| Formula | System | Theory | d_min(Ir–Se), q = +1 [Å] | Displacement of Ir from the lattice site in charge state +1 [Å] | d_min(Ir–Se), q = 0 [Å] | Displacement of Ir from the lattice site in charge state 0 [Å] | d_min(Ir–As), q = -2 [Å] | Displacement of Ir from the lattice site in charge state -2 [Å] |
|---|---|---|---|---|---|---|---|---|
| α-As2Se3 | Ir_As defect, 4e site, 3-fold Se coordination, ⟨d⟩ = 2.43 Å | r²SCAN+rVV10 | 2.36 | 0.66 | 2.46 | 0.70 | 2.42 | 1.28 |